Calculated properties

## Mn3N2 [P4/mmm], Lu_Mn (14-fold site), 1 in 24
GGA-PBEsol results
density of states within about 0.4 eV of the Fermi level: 0.638 states/eV per atom
spin polarisation near the Fermi level: -3.94 %
net spin moment of the cell: 2.579 μB
largest spin moment on one atom: 2.676 μB

## TiIr2RhAl4 [R-3m]
r²SCAN results
remark: not the ground state
net moment: 0.23 μB per atom

## Sc5Al3N8 [P4mm], V_Sc[0] (site 1 of 4), 32-atom cell
r²SCAN results
remark: doubtful: the moment doesn't fit the electron count, so bands are partly filled on this k-mesh
net spin moment of the cell: 1.276 μB
largest spin moment on one atom: 0.167 μB

## Mn3CrFe3Co4Si5 [R3m]
GGA-PBEsol results
remark: doubtful
density of states within about 0.4 eV of the Fermi level: 0.554 states/eV per atom
spin polarisation near the Fermi level: 75.23 %
largest spin moment on one atom: 2.495 μB
energy of mixing from Mn3Cr5Fe3Si5 and Mn3Fe3Co5Si5 in the R3m structure: -9.666 meV/atom

## FePt2Ni [P4/mmm], Cu_Fe, 1 in 8
GGA-PBEsol results
substitution energy: 0.03 eV

## Ti4AlC2O [Amm2]
HSE results
calculated band gap: 0.00 eV

## KCl3 [P-1], S_Cl (4-fold site), 1 in 24
r²SCAN results
lattice constant a: 5.478 Å
lattice constant b: 6.053 Å
lattice constant c: 7.900 Å
mean distance from the doped site to its 2 nearest neighbours: 2.346 Å
change in volume per atom: 0.126 %

## PdAuO2 [P6_3/mmc], V_Pd[0], 32-atom cell, from the pure elements
HSE results
remark: doubtful: it includes the strain energy of another functional's geometry
defect formation energy: -0.25 eV

## Al2SbP [P-4m2]
r2SCAN+D4 results
remark: doubtful: it includes the strain energy of another functional's geometry
energy of mixing from AlP and AlSb in the F-43m structure: 76.77 meV/atom

## InCrS3, P substituting for S (next to 1 Cr and 2 In) in a sheet, 1 in 12
HSEsol results
calculated widest gap near the Fermi level: 0.662 eV
net spin moment of the cell: 11 μB
largest spin moment on one atom: 3.097 μB

## Mg4TeS3 [Cm]
GGA-PBEsol results
mean electronic relative permittivity: 4.603
long-wavelength refractive index (mean over directions): 2.146

## double perovskite Cs2NaFeCl6 [Fm-3m], V_Cl[0], 30-atom cell
r²SCAN results
largest shift of a host atom: 0.326 Å